{"compound": "PbCd4S5", "space_group": "R3m", "method": "r²SCAN", "mh* (harmonic average over directions) [m0]": 1.221}
{"compound": "TaPbNO2", "space_group": "#99", "method": "WC", "mh* (harmonic average over directions) [m0]": 0.322}
{"compound": "C2H6N10O2", "space_group": "P-1", "system": "at 4.5 GPa", "method": "GLLB-SC", "remark": "doubtful", "mh* (harmonic average over directions) [m0]": 2.743}
{"compound": "Cu2ScLuO2Se2", "space_group": "#99", "system": "-4.5% uniaxial strain along [110], other dimensions held", "method": "r²SCAN", "mh* (harmonic average over directions) [m0]": 0.583, "median energy of optical excitations [eV]": 5.706, "strain energy per atom [meV atom⁻¹]": 20.90, "uniaxial tensile stress (negative in compression) [GPa]": -9.993}
{"compound": "BAlN2", "space_group": "#29", "system": "+3% biaxial strain in the (001) plane", "method": "TPSS", "mh* (harmonic average over directions) [m0]": 0.683, "strain energy per atom [meV atom⁻¹]": 24.05, "half-trace of the in-plane stress tensor (compression negative) [GPa]": 15.53}
{"compound": "Ba3GeS4", "space_group": "#123", "method": "WC", "mh* (harmonic average over directions) [m0]": 0.402}
{"compound": "BiScS3", "space_group": "#161", "system": "+2% biaxial strain in the (0001) plane, other dimensions held", "method": "vdW-DF2", "mh* (harmonic average over directions) [m0]": 1.039}
{"compound": "C10H10Cl4N2Pt", "space_group": "#12", "system": "at 6 GPa", "method": "DFT-LDA", "mh* (harmonic average over directions) [m0]": 2.869}
{"compound": "PbTeWO6", "space_group": "#143", "method": "WC", "mh* (harmonic average over directions) [m0]": 1.192}
{"compound": "Mg2SOCl2", "space_group": "#5", "method": "r2SCAN+D3(BJ)", "remark": "doubtful", "mh* (harmonic average over directions) [m0]": 1.269}
{"compound": "wurtzite CdTe", "space_group": "P63mc", "method": "WC", "mh* (harmonic average over directions) [m0]": 0.163, "experimental value": "CdTe (zincblende, F-43m): hole mass = 0.63 m_e (300 K)"}
{"compound": "CsTaBr6", "space_group": "R-3", "method": "WC", "mh* (harmonic average over directions) [m0]": 1.609}